Calculations on Br4 Cs5 H1 in C2/m, no. 12 with DFT (PBEsol) yield a formation energy from the elements of -1.55 eV/atom.

Calculations on H4 Li4 O1 S3 in Pm, no. 6 with DFT-LDA (remark: doubtful: it includes the strain energy of another functional's geometry) yield a formation energy from the elements of -1.09 eV/atom.

Calculations on the Ta-Mn-V-Pt compound Ta2MnVPt4 in Cmmm, no. 65 with DFT (PBEsol) yield a formation energy from the elements of -0.60 eV/atom.

Calculations on TiWGe2Si2 in C2 with MS-B86bl yield a formation energy from the elements of -0.27 eV/atom.

With r2SCAN meta-GGA, we obtain for YLiSe2 (yttrium lithium selenide) in P-3m1, no. 164 a formation energy from the elements of -1.95 eV/atom.

With HSE06 hybrid DFT, we obtain for the Zr-Ag-In compound ZrAgIn in F-43m, no. 216 a formation energy from the elements of -0.11 eV/atom.

Calculations on the Cu-In compound CuIn2 in P4/nmm, no. 129 with mBEEF (remark: doubtful: it includes the strain energy of another functional's geometry) yield a formation energy from the elements of 0.03 eV/atom.

Calculations on MnPtO4 (manganese platinum oxide) in P-1, no. 2 with r2SCAN+rVV10 yield a formation energy from the elements of -1.26 eV/atom.

With DFT (PBEsol), we obtain for F6 Ge1 Hg1 in R-3, no. 148 a formation energy from the elements of -2.07 eV/atom.

With DFT-LDA, we obtain for Mg4 S1 Se1 Te2 in P3m1, no. 156 a formation energy from the elements of -1.07 eV/atom.

Calculations on Au3Cu2Ag in C2/m with r2SCAN meta-GGA yield a formation energy from the elements of -0.03 eV/atom.

Calculations on Al3 Cu1 Si2 Y3 in P-62m, no. 189 with BLYP yield a formation energy from the elements of -0.61 eV/atom.